{"formula": "cubic Ru-Cu-Al compound RuCuAl₂", "sg": "Fm3̄m", "case": "(110)-oriented surface, 6.3 Å slab", "xc": "rev-vdW-DF2", "WF [eV]": 4.91}
{"formula": "CaAgCuSi₂ (calcium silver copper silicide)", "case": "thin (100)-oriented layer, roughly 8 Å in thickness, outermost Ag sites occupied by Zn", "xc": "HISS", "remark": "doubtful: the k-mesh, or the interpolation on it, may be too coarse", "WF [eV]": 3.98}